DFT results

Within r2SCAN+rVV10, K3RaI4 in P6_3/mmc, No. 194 is found to have a nearest-neighbour K–I distance of 3.47 Å and a nearest-neighbour Ra–I distance of 3.72 Å.
Sc2PdZn6 in C2/m, No. 12 was studied in r²SCAN, where its nearest-neighbour Pd–Zn distance equals 2.47 Å, its NN Zn–Zn separation equals 2.50 Å and its nearest-neighbour Sc–Zn distance equals 2.86 Å.
LaCu2Ag in R-3m was studied in r²SCAN, where its nearest-neighbour Cu–Ag distance equals 2.61 Å and its nearest-neighbour La–Cu distance equals 2.92 Å.
Cu2CoSeO6 in P-1, No. 2 was studied in r2SCAN+U, where its nearest-neighbour Se–O distance equals 1.75 Å, its nearest-neighbour Cu–O distance equals 1.91 Å and its nearest-neighbour Co–O distance equals 2.00 Å.
Within r²SCAN, MgHf2Ti2 in Cmmm, No. 65 is found to have a NN Ti–Ti separation of 2.60 Å, a nearest-neighbour Hf–Ti distance of 2.93 Å and a NN Mg–Mg separation of 2.99 Å.
Within r²SCAN, Ag7Au4Sb in C2/m is found to have a NN Ag–Ag separation of 2.87 Å, a NN Au–Au separation of 2.89 Å and a nearest-neighbour Ag–Sb distance of 2.91 Å.
Within r²SCAN, CaNi4Ge6 in I-42m is found to have a nearest-neighbour Ni–Ge distance of 2.27 Å and a nearest-neighbour Ca–Ni distance of 3.11 Å.
Within r²SCAN, CaAg5Zn7 in Imm2, No. 44 is found to have a NN Zn–Zn separation of 2.56 Å, a nearest-neighbour Ag–Zn distance of 2.62 Å, a NN Ag–Ag separation of 2.74 Å and a nearest-neighbour Ca–Zn distance of 3.15 Å.
Sr3Ag2Zn2P4 in P-3m1, No. 164 was studied in r²SCAN, where its nearest-neighbour Zn–P distance equals 2.46 Å, its nearest-neighbour Ag–P distance equals 2.48 Å and its nearest-neighbour Sr–P distance equals 3.11 Å.
Within r²SCAN, ScMgCu in P-62m is found to have a nearest-neighbour Mg–Cu distance of 2.60 Å and a nearest-neighbour Sc–Cu distance of 2.86 Å.
Within r²SCAN, MnFe6Ge6 in P6/mmm, No. 191 is found to have a nearest-neighbour Fe–Ge distance of 2.48 Å and a nearest-neighbour Mn–Ge distance of 2.75 Å.
Mg14MnCrO16 in Pmmm, No. 47 was studied in r2SCAN+U, where its nearest-neighbour Mg–O distance equals 2.03 Å, its nearest-neighbour Cr–O distance equals 2.08 Å and its nearest-neighbour Mn–O distance equals 2.11 Å.
MgRu6Ga5 in Immm, No. 71 was studied in r²SCAN, where its nearest-neighbour Ru–Ga distance equals 2.56 Å and its nearest-neighbour Mg–Ru distance equals 2.67 Å.
RbRhF4 in I4/mcm, No. 140 was studied in r²SCAN, where its nearest-neighbour Rh–F distance equals 1.97 Å and its nearest-neighbour Rb–F distance equals 2.97 Å.
ScPdAgGa in F-43m, No. 216 was studied in r²SCAN, where its nearest-neighbour Pd–Ga distance equals 2.79 Å, its nearest-neighbour Sc–Ag distance equals 2.79 Å and its nearest-neighbour Sc–Pd distance equals 2.79 Å.
Within r2SCAN+rVV10, Bi3SbS6 in Cmc2_1, No. 36 is found to have a nearest-neighbour Sb–S distance of 2.48 Å and a nearest-neighbour Bi–S distance of 2.63 Å.
MnNi3Al4 in Pmmm, No. 47 was studied in r²SCAN, where its nearest-neighbour Ni–Al distance equals 2.45 Å and its nearest-neighbour Mn–Al distance equals 2.51 Å.
Within r²SCAN, Gd3BiRh4O14 in R-3m, No. 166 is found to have a nearest-neighbour Rh–O distance of 1.99 Å, a nearest-neighbour Gd–O distance of 2.21 Å and a nearest-neighbour Bi–O distance of 2.22 Å.
Within r²SCAN, AmHf(BO3)2 in R-3c, No. 167 is found to have a nearest-neighbour B–O distance of 1.37 Å, a nearest-neighbour Hf–O distance of 2.08 Å and a nearest-neighbour Am–O distance of 2.58 Å.
Within r2SCAN+U, NH4FeMo2O8 in Pnma, No. 62 is found to have a nearest-neighbour N–H distance of 1.02 Å, a nearest-neighbour Mo–O distance of 1.71 Å and a nearest-neighbour Fe–O distance of 1.99 Å.
Within r²SCAN, Ca5Al in Pnma, No. 62 is found to have a nearest-neighbour Ca–Al distance of 3.14 Å.
Within r²SCAN, MgRh4Ir in C2/m, No. 12 is found to have a nearest-neighbour Rh–Ir distance of 2.68 Å and a nearest-neighbour Mg–Rh distance of 2.69 Å.
Rb2MgTe2 in Ibam, No. 72 was studied in r2SCAN+rVV10, where its nearest-neighbour Mg–Te distance equals 2.81 Å and its nearest-neighbour Rb–Te distance equals 3.65 Å.
CsKCdBr4 in P2_1/m, No. 11 was studied in r2SCAN+rVV10, where its nearest-neighbour Cd–Br distance equals 2.58 Å, its nearest-neighbour K–Br distance equals 3.26 Å and its nearest-neighbour Cs–Br distance equals 3.50 Å.